Calculated properties

Y4Al4O11 (space group P1) by r2SCAN's bands fitted to HSE06's (with spin-orbit coupling) -> band gap of the bands used, in HSE06 with spin-orbit coupling 2.77 eV